clean W(110), surface W atom (bonded to 10 W, and to C and Al of the adsorbate; 0.1 Å above the adsorbate-free surface's top heavy atom) beside the adsorbed product of the step AlMe* → Al* + Me* (earlier: AlMe3 monomer dissociates at its bond to Me, then the fragment gives Me to the face), 0.88 nm⁻² coverage
functional: RPBE ΔSCF on r2SCAN+rVV10 geometries
remark: its lab check passed, but had no case like this; the product may have lower forms
EB(W 4f7/2) (EF = 0, calibrated to one experimental line): 31.36 eV
binding energy offset of the tungsten 4f7/2 photoemission peak from the substrate's own peak: -0.03 eV